Within HSE06 on r2SCAN geometries, an O atom (bonded to 2 In and 1 Ga; 3.94 Å from the defect) at interstitial H (charge -1; as H on metal; nearest metals In at 1.9 Å, In at 1.9 Å, In at 2.8 Å, Ga at 3.0 Å and Ga at 3.1 Å) in amorphous In-Ga-Zn oxide (In:Ga:Zn = 2:3:1) (remark: such values missed their lab check; a learned potential made the glass; usually not the lowest form at this charge; includes a lasting rearrangement of the glass) is found to have a NQCC C_Q for ¹⁷O of 3.95 MHz.
Within LAK on r2SCAN geometries, an O atom (bonded to 3 In and 1 Zn; 3.95 Å from the defect) at an O vacancy (charge 0; the missing O was bonded to 3 In and 1 Zn; nearest metals In at 1.8 Å, Zn at 2.1 Å, In at 2.3 Å, In at 2.3 Å and Ga at 3.3 Å) in amorphous In-Ga-Zn-O (In:Ga:Zn = 2:1:1) (remark: such values missed their lab check; a learned potential made the glass) is found to have a NQCC C_Q for ¹⁷O of -2.82 MHz.
An O atom (bonded to 2 In and 3 Zn at 2.07 to 2.31 Å) in amorphous In-Zn oxide (In:Zn = 1:2) (defect-free, quenched sample 4) was studied in r2SCAN with semicore states (remark: such values missed their lab check; a learned potential made the glass), where its NQCC C_Q for ¹⁷O equals 2.62 MHz.
An O atom (bonded to 4 Zn; 3.84 Å from the defect) at an O vacancy with one H 2.1 Å away (charge -1; as H on metal; the missing O was bonded to 1 Ga and 2 Zn; the metals nearest to the vacant site are Ga at 1.5 Å, Zn at 1.6 Å, Zn at 1.9 Å, Ga at 3.3 Å and Zn at 3.4 Å) in amorphous In-Ga-Zn oxide (In:Ga:Zn = 1:1:4) was studied in LAK on r2SCAN geometries (remark: such values missed their lab check; a learned potential made the glass; it may ionize in a larger cell; metals trap two of the electrons, and in HSE06 such forms are almost never as stable as charge +1), where its NQCC C_Q for ¹⁷O equals -1.22 MHz.
Within LAK on r2SCAN geometries, an O atom (bonded to 1 In and 2 Ga; to 1 In and 3 Ga without the defect; 2.12 Å from the defect) at an O vacancy (charge +2; the missing O was bonded to 2 In and 1 Ga; nearest metals In at 1.9 Å, In at 2.3 Å, Ga at 2.6 Å, Ga at 3.1 Å and In at 3.2 Å) in amorphous In-Ga oxide (In:Ga = 1:1) (remark: such values missed their lab check; a learned potential made the glass) is found to have a NQCC C_Q for ¹⁷O of 4.97 MHz.
An O atom (bonded to 2 Ga and 1 Zn; 2.61 Å from the defect) at interstitial H (charge -1; as H on metal; nearest metals Zn at 1.7 Å, Ga at 1.8 Å, Ga at 2.7 Å, Zn at 2.8 Å and Zn at 3.0 Å) in amorphous Ga-Zn mixed oxide with a molar Ga-to-Zn ratio of 1:2 was studied in LAK on r2SCAN geometries (remark: such values missed their lab check; a learned potential made the glass; usually not the lowest form at this charge; includes a lasting rearrangement of the glass), where its NQCC C_Q for ¹⁷O equals 5.48 MHz.
An O atom (bonded to 2 In and 1 Ga; 3.89 Å from the defect) at an O vacancy (charge 0; the missing O was bonded to 3 Ga; nearest metals Ga at 1.5 Å, In at 2.2 Å, Ga at 2.8 Å, Ga at 2.9 Å and Ga at 3.4 Å) in amorphous In-Ga mixed oxide with a molar In-to-Ga ratio of 1:2 was studied in HSE06 on r2SCAN geometries (remark: such values missed their lab check; a learned potential made the glass), where its NQCC C_Q for ¹⁷O equals 6.17 MHz.
An O atom (bonded to 2 In and 1 Ga; to 3 In and 1 Ga without the defect; 3.06 Å from the defect) at an O vacancy with one H 2.6 Å away (charge -1; as H on metal; the missing O was bonded to 2 In and 1 Ga; the metals nearest to the vacant site are In at 1.4 Å, In at 1.9 Å, Ga at 2.2 Å, In at 3.4 Å and In at 3.4 Å) in amorphous In-Ga mixed oxide with a molar In-to-Ga ratio of 2:1 was studied in r2SCAN (remark: such values missed their lab check; a learned potential made the glass; metals trap two of the electrons, and in HSE06 such forms are almost never as stable as charge +1; the sign means little, as η is near 1), where its NQCC C_Q for ¹⁷O equals 4.74 MHz and its quadrupolar asymmetry equals 0.98.